DFT results

According to HSE, the Si_Al defect in a-AlN (averaged over sites) (remark: this method failed its lab check in oxides; a learned potential made the glass) has a transition level above valence band (0/-1) of 2.48 eV, a transition level below conduction band (0/-1) of 1.03 eV, a transition level above valence band (+1/-1) of 2.72 eV and a transition level below conduction band (+1/-1) of 0.80 eV.

According to HSE, interstitial C in amorphous LaAlO3 (mean over sites) (remark: this method failed its lab check; a learned potential made the glass) has a transition level above valence band (-3/-4) of 3.81 eV, a transition level below conduction band (-3/-4) of 1.45 eV, a transition level above valence band (+4/+2) of 2.57 eV, a transition level below conduction band (+4/+2) of 2.69 eV, a transition level above valence band (+2/0) of 3.62 eV and a transition level below conduction band (+2/0) of 1.65 eV.

At the r²SCAN level, the Gd_La defect in a-La2O3 (averaged over sites) (remark: the same calculation in HSE06 failed its lab check; a learned potential made the glass) shows a transition level above valence band (+1/0) of 0.08 eV and a transition level above valence band (0/-1) of 3.29 eV.

At the HSE level, the Br_i defect in a-SiN1.333 (averaged over sites) (remark: this method failed its lab check in oxides; a learned potential made the glass) shows a transition level above valence band (+1/0) of 1.27 eV, a transition level below conduction band (+1/0) of 2.94 eV, a transition level above valence band (0/-1) of 1.19 eV, a transition level below conduction band (0/-1) of 3.02 eV, a transition level above valence band (+1/-1) of 1.23 eV and a transition level below conduction band (+1/-1) of 2.98 eV.

At the r²SCAN level, Fe on Al's site in amorphous Al2O3 (mean over sites) (remark: the same calculation in HSE06 failed its lab check; a learned potential made the glass) shows a transition level above valence band (+1/0) of 0.46 eV, a transition level above valence band (0/-1) of 3.02 eV and a transition level above valence band (-1/-2) of 4.79 eV.

According to r²SCAN, the Au_Ta defect in a-Ta2O5 (averaged over sites) (remark: the same calculation in HSE06 failed its lab check; a learned potential made the glass) has a transition level above valence band (0/-1) of 1.19 eV, a transition level above valence band (-1/-2) of 0.96 eV, a transition level above valence band (-2/-3) of 2.47 eV, a transition level above valence band (-3/-4) of 1.97 eV, a transition level above valence band (0/-2) of 1.07 eV and a transition level above valence band (-2/-4) of 2.22 eV.

According to HSE, the Ti_Sn defect in a-ZnSnO3 (averaged over sites) (remark: this method failed its lab check; a learned potential made the glass; only 2 of 6 sites gave a value) has a transition level above valence band (0/-1) of 3.59 eV and a transition level below conduction band (0/-1) of -1.12 eV.

According to HSE, the Au_Ga defect in a-Ga2O3 (averaged over sites) (remark: this method failed its lab check; a learned potential made the glass) has a transition level above valence band (0/-2) of 2.66 eV and a transition level below conduction band (0/-2) of 1.09 eV.

According to r²SCAN, Pt on Zr's site in amorphous ZrO2 (mean over sites) (remark: the same calculation in HSE06 failed its lab check; a learned potential made the glass) has a transition level above valence band (-2/-4) of 3.27 eV.

According to HSE, In on Ti's site in amorphous SrTiO3 (mean over sites) (remark: this method failed its lab check; a learned potential made the glass) has a transition level above valence band (0/-1) of 1.04 eV, a transition level below conduction band (0/-1) of 3.76 eV, a transition level above valence band (-2/-3) of 3.77 eV, a transition level below conduction band (-2/-3) of 1.04 eV, a transition level above valence band (-1/-3) of 4.04 eV and a transition level below conduction band (-1/-3) of 0.77 eV.

At the HSE level, the H_O defect in a-Si4N2O5 (averaged over sites) (remark: this method failed its lab check in oxides; a learned potential made the glass; HSE06 spreads holes too much in silica) shows a transition level above valence band (+1/0) of 2.69 eV, a transition level below conduction band (+1/0) of 2.76 eV, a transition level above valence band (0/-1) of 3.06 eV, a transition level below conduction band (0/-1) of 2.39 eV, a transition level above valence band (+1/-1) of 2.88 eV and a transition level below conduction band (+1/-1) of 2.58 eV.

According to HSE, the Mn_Si defect in a-SiO2 (averaged over sites) (remark: this method failed its lab check; a learned potential made the glass; HSE06 spreads holes too much in silica) has a transition level above valence band (+1/0) of 1.25 eV, a transition level below conduction band (+1/0) of 6.24 eV, a transition level above valence band (0/-1) of 3.38 eV, a transition level below conduction band (0/-1) of 4.11 eV, a transition level above valence band (-1/-2) of 5.98 eV and a transition level below conduction band (-1/-2) of 1.51 eV.

According to HSE, the P_Sn defect in a-SnO2 (averaged over sites) (remark: this method failed its lab check; a learned potential made the glass; only 2 of 6 sites gave a value) has a transition level above valence band (+1/0) of 2.86 eV, a transition level below conduction band (+1/0) of -0.48 eV, a transition level above valence band (0/-1) of 2.60 eV, a transition level below conduction band (0/-1) of -0.22 eV, a transition level above valence band (+1/-1) of 2.73 eV and a transition level below conduction band (+1/-1) of -0.35 eV.

According to HSE, the Sc_Al defect in a-Zr2Al2O7 (averaged over sites) (remark: this method failed its lab check; a learned potential made the glass; the carrier often lies away from the defect) has a transition level above valence band (+1/0) of 0.81 eV, a transition level below conduction band (+1/0) of 4.46 eV, a transition level above valence band (0/-1) of 4.69 eV and a transition level below conduction band (0/-1) of 0.59 eV.

According to HSE, the C_i defect in a-HfO2 (averaged over sites) (remark: this method failed its lab check; a learned potential made the glass) has a transition level above valence band (+4/+2) of 2.89 eV, a transition level below conduction band (+4/+2) of 2.73 eV, a transition level above valence band (+2/0) of 3.76 eV, a transition level below conduction band (+2/0) of 1.86 eV, a transition level above valence band (0/-2) of 3.60 eV and a transition level below conduction band (0/-2) of 2.02 eV.

According to HSE, the Va_O defect in a-TeO2 (averaged over sites) (remark: this method failed its lab check; a learned potential made the glass) has a transition level above valence band (-1/-2) of 2.10 eV, a transition level below conduction band (-1/-2) of 1.82 eV, a transition level above valence band (+2/0) of 2.02 eV, a transition level below conduction band (+2/0) of 1.90 eV, a transition level above valence band (0/-2) of 2.55 eV and a transition level below conduction band (0/-2) of 1.37 eV.